DFT results

1. amorphous Al2O3 with 7.2 OH per 100 Å² of surface, reaction O-H* + MoO2Cl2 → O-MoO2Cl* + HCl at a full inhibitor layer of HCOOH (bound by HCOOH + OH* → CHO2* + H2O; 4.5 per nm²), 1.11 nm² cell: r2SCAN+rVV10 (remark: not checked against measurements; an unconfirmed saddle; one patch of a glass that a learned potential made; the slab has a lower form) transition-state level, with the zero of energy at the separated reactants 0.66 eV, ETS − EIS, with the adsorbed state as initial state (IS) 1.67 eV
2. clean (100) surface of TiN, MoOF4 adsorbed on a full inhibitor layer of bis(dimethylamino)dimethylsilane (bound by SiMe2(NMe2)2 → SiC4H12N* + C2H6N*; 1.1 per nm²), 1.78 nm² cell, gas at 10 Pa: transition-state theory on optB88-vdW//r2SCAN+rVV10 (remark: not checked against measurements; its electronic state is in doubt; with estimated vibrations) log10 θeq of the intact molecule at 400 °C, neglecting reactions 0.0
3. [RhCl(CO)2]2 + Si2H6 thermal ALD of Rh on an Rh(211) substrate, doses: 10 Pa for 2 s then 100 Pa for 10 s, with 5 s purges: a mean-field microkinetic model on r2SCAN+rVV10//rev-vdW-DF2 (worse than guessing on published processes) (remark: this model missed its lab check; every site acts as a step edge in the model; the model has no sink for the precursor's carbon, so any that stays limits growth; some by-products' volatility is assumed; saturation is unsure, as dense layers rebuild the surface; the slab's lower magnetic state isn't used; self-limited growth, with solid RhSi favoured; the cycles swing, perhaps falsely, and their mean is taken) net Rh atom uptake per ALD cycle at 100 °C 2.2 atoms/nm²
4. amorphous In-Ga-Zn-O (In:Ga:Zn = 1:3:2), In atom (neighbours O at 2.10, 2.11, 2.17, 2.17, 2.26 and 2.29 Å; nearest metal Ga at 2.93 Å; 5.03 Å from the defect) at an O vacancy holding one H (charge 0; as H on metal; the missing O was bonded to 1 In, 1 Ga and 1 Zn; nearest metals Zn at 1.8 Å, Ga at 1.8 Å, In at 2.5 Å, Ga at 3.1 Å and Zn at 3.2 Å): r2SCAN meta-GGA (remark: a learned potential made the glass; this form is never the stable one in HSE06) integrated s spin density within the atom's PAW sphere 0.004 electrons, on-site p spin magnetisation within the PAW radius 0.002 electrons, d-projected spin population within the atomic PAW sphere 0.001 electrons